First-principles data

- amorphous InGaZnO4 (cooled at 270 K/ps), Ga atom (bonded to 4 O; 3.08 Å from the defect) (the higher in coupling of 2 such) at an O vacancy holding two H (charge 0; as two H on metals; the missing O was bonded to 2 In and 2 Ga; nearest metals Ga at 1.8 Å, In at 2.1 Å, Ga at 2.4 Å, In at 2.5 Å and In at 3.6 Å): DFT-r2SCAN (remark: such values missed their lab check; a learned potential made the glass) ⁷¹Ga C_Q 15.6 MHz, EFG asymmetry parameter η 0.34
- Ga$_{2}$O$_{3}$ in the amorphous phase, Ga atom (bonded to 6 O; 3.57 Å from the defect) at interstitial H (charge -1; as a hydroxyl; nearest metals Ga at 2.5 Å, Ga at 2.5 Å, Ga at 2.6 Å, Ga at 2.7 Å and Ga at 2.7 Å): DFT-r2SCAN (remark: such values missed their lab check; a learned potential made the glass; metals trap two of the electrons, and in HSE06 such forms are almost never as stable as charge +1; includes a lasting rearrangement of the glass) ⁷¹Ga C_Q -7.3 MHz, EFG asymmetry parameter η 0.78